Simulation summary

PBEsol predicts that a single Si adatom on R-3m CaSi2(10-11) with mixed Ca/Si termination (lowest-energy termination, no surface reconstruction) (remark: the same calculation in r2SCAN missed its lab check on pure metals' adatoms; a lower path may exist; may include the magnetism of the slab's underside; uses lower magnetic states in which it wasn't relaxed; this ideal face wouldn't be stable in equilibrium) has an Em⊥, migration barrier perpendicular to the [010] direction of 2.24 eV.

RPBE on r²SCAN geometries predicts that Na migration by the interstitial mechanism in MoSi2 (I4/mmm) (remark: not checked against measurements) has a migration energy in the (001) plane of 1.92 eV and an activation energy for migration in three dimensions of 2.99 eV.

PBEsol on r²SCAN geometries predicts that Ni migration by the vacancy mechanism in TiAl3 (I4/mmm) (on Al's site, paired with a vacancy of Al) (remark: not checked against measurements; activation energies built on it missed their lab check) has a migration energy in the (001) plane of 1.41 eV, an upper bound on the 3D migration barrier of 1.66 eV and an E_saddle,max (solute hops) − E_min (solute–vacancy pair) of 1.41 eV.

PBEsol on r²SCAN geometries gives Sn migration by the vacancy mechanism in NiAl (Pm-3m) (on Al's site, paired with a vacancy of Al) (remark: not checked against measurements; an upper bound; activation energies built on it missed their lab check) an activation energy for migration in three dimensions of 2.23 eV and an E_saddle,max (solute hops) − E_min (solute–vacancy pair) of 1.69 eV.